orthorhombic GaBa2Sb2 [Ibam]
functional: r2SCAN+rVV10
modulus of rigidity (G): 16.1 GPa
modulus of elasticity in tension: 41.9 GPa
lateral contraction ratio ν: 0.30
volumetric mass density: 5.39 g/cm³
K: 34.8 GPa
elastic anisotropy index Aᵁ: 1.6

orthorhombic FeLa4O8 [Cmmm]
functional: r2SCAN+U
atomic volume: 14.0 Å³ per atom

rhombohedral AlLa9Ge3S21 [R3]
functional: r²SCAN
atomic volume: 24.0 Å³ per atom

monoclinic V5NbC3 [C2/m]
functional: r²SCAN
interband part of Im ε(ω) at a photon energy of 0.5 eV: 62
interband part of Im ε(ω) at a photon energy of 0.75 eV: 40
interband part of Im ε(ω) at a photon energy of 1 eV: 35
interband part of Im ε(ω) at a photon energy of 1.25 eV: 32
interband part of Im ε(ω) at a photon energy of 1.5 eV: 27
interband part of Im ε(ω) at a photon energy of 2 eV: 22

orthorhombic TiAg2K2Te4 [C222]
functional: r2SCAN+rVV10
distance to the convex hull: 0.0 meV/atom
cohesive energy Ec: 3.37 eV per atom
volumetric mass density: 4.91 g/cm³
formation energy with SOC: -0.793 eV per atom

C12H10Eu2O16 [P-1]
functional: r2SCAN+rVV10
average Bader charge of Eu: 2.27 e
average Bader charge of H: 0.53 e
average Bader charge of C: 0.87 e
average Bader charge of O: -1.27 e

rhombohedral Bi2TeS2 [R3m]
functional: GW (G₀W₀@r2SCAN)
calculated lowest direct bandgap: 1.17 eV
spectral weight of the quasiparticle peak at the VBM: 0.76
quasiparticle residue at the bottom of the conduction band: 0.79

stillwellite-type NdSiBO5 [P3_1]
functional: r²SCAN
remark: 4f levels left out
distance to the convex hull: 0.0 meV/atom
volumetric mass density: 4.90 g/cm³